Simulation summary

LaAu7Zn5 in C2, monoclinic, V_{Au}^{0} defect (next to 6 Au, 2 La and 4 Zn), 26-atom cell by DFT-HSE06 → density of states within about 0.4 eV of the Fermi level 0.318 states/eV per atom
Ca3LaPt8 in P3m1, trigonal, V_{Pt}^{0} defect (site 1 of 4), 36-atom cell by r²SCAN+SOC → density of states within about 0.4 eV of the Fermi level 0.530 states/eV per atom
alpha-Sn in Fd-3m, cubic by DFT-HSE06 → density of states within about 0.4 eV of the Fermi level 0.030 states/eV per atom
La5Ag2In in I4/mcm by r²SCAN+D4 → density of states within about 0.4 eV of the Fermi level 1.204 states/eV per atom
Al4Hf2ZrC6 in R3m, rhombohedral, B_{C} defect (site 2 of 6), 1 in 24 by DFT-r2SCAN → density of states within about 0.4 eV of the Fermi level 0.128 states/eV per atom
TaZn2Ga4 in I4/mmm by DFT-r2SCAN → density of states within about 0.4 eV of the Fermi level 0.341 states/eV per atom
Sr3Mg3Ga8 in C2/m, monoclinic, Sn_{Ga} defect (5-fold site), 1 in 16 by DFT-HSE06 → density of states within about 0.4 eV of the Fermi level 0.263 states/eV per atom
MgAu5Ag2 in C2/m, monoclinic, Zn_{Mg} defect, 1 in 4 by DFT-HSE06 → density of states within about 0.4 eV of the Fermi level 0.237 states/eV per atom
TaW7 in P-4m2, tetragonal, Nb_{Ta} defect, 1 in 4 by HISS → density of states within about 0.4 eV of the Fermi level 0.397 states/eV per atom
Hf5TiC6 in P4/mmm, tetragonal, V_{C}^{0} defect (site 3 of 4), 48-atom cell by r²SCAN+rVV10 → density of states within about 0.4 eV of the Fermi level 0.169 states/eV per atom
RuPdGaAl in F-43m, Zn substituting for Ga, 1 in 8 by DFT-r2SCAN → density of states within about 0.4 eV of the Fermi level 0.302 states/eV per atom
LaRuAsO in P4/nmm, tetragonal, Zr_{La} defect, 12.5% Zr by DFT-PBEsol → density of states within about 0.4 eV of the Fermi level 0.261 states/eV per atom
NbPd12Sn3 in P4/mmm, tetragonal, Sb_{Sn} defect (site 2 of 2), 1 in 6 by DFT-r2SCAN → density of states within about 0.4 eV of the Fermi level 0.394 states/eV per atom
YPdSn in P31m, trigonal, Pt_{Pd} defect (next to 6 Sn and 3 Y), 1 in 9 by DFT-r2SCAN → density of states within about 0.4 eV of the Fermi level 0.371 states/eV per atom
Zr3N in R-3c, rhombohedral by HISS → density of states within about 0.4 eV of the Fermi level 0.540 states/eV per atom
RhIn2S4 in Imma, P substituting for S (next to 3 In and 1 Rh), 1 in 16 by DFT-r2SCAN → density of states within about 0.4 eV of the Fermi level 0.245 states/eV per atom
Ti2AlC MAX phase, Sb_{Ti} defect, 1 in 16 by DFT-PBEsol → density of states within about 0.4 eV of the Fermi level 0.403 states/eV per atom
UNi2In in Fm-3m, cubic, Hf_{U} defect, 1 in 8 by DFT-PBEsol → density of states within about 0.4 eV of the Fermi level 1.520 states/eV per atom
CuCr5Se8 in I-4m2, tetragonal, V_{Cr}^{0} defect (6-fold site), 28-atom cell by DFT-r2SCAN → density of states within about 0.4 eV of the Fermi level 0.333 states/eV per atom, spin polarisation near the Fermi level 68.10 %, net spin moment of the cell 24.01 μB, largest spin moment on one atom 3.227 μB
Zr2PdGe2 in P4/mbm, tetragonal, V_{Ge}^{0} defect, 30-atom cell by DFT-r2SCAN → density of states within about 0.4 eV of the Fermi level 0.510 states/eV per atom
TiTa3Mo4 in P4/mmm, tetragonal, Mo_{Ti}^{0} defect, 32-atom cell by DFT-PBEsol → density of states within about 0.4 eV of the Fermi level 0.861 states/eV per atom
Rh3Se8 in R-3, rhombohedral, Ni_{Rh} defect, 1 in 9 by vdW-DF-cx → density of states within about 0.4 eV of the Fermi level 0.296 states/eV per atom, spin polarisation near the Fermi level -2.33 %, net spin moment of the cell 1.204 μB, largest spin moment on one atom 0.647 μB
B20 NiSi in P213, Be substituting for Si, 1 in 16 by DFT-r2SCAN → density of states within about 0.4 eV of the Fermi level 0.285 states/eV per atom
Ru8PbB9 in R3m, rhombohedral, far pair by SCAN → density of states within about 0.4 eV of the Fermi level 0.290 states/eV per atom